Q: What does GGA-PBEsol give for Au₃PtLa (space group Imm2, No. 44) (remark: doubtful: the cell and its end members may not have kept one structure)?
A: The formation energy referenced to the I4/mmm phases of LaAu₄ and LaPt₄ is -3.176 meV per atom.

Q: What does PET-MAD-S 1.6 (machine-learned potential) give for AuPt₃La (space group Imm2, No. 44) (remark: doubtful: the cell and its end members may not have kept one structure)?
A: The formation energy referenced to the I4/mmm phases of LaAu₄ and LaPt₄ is 7.345 meV per atom.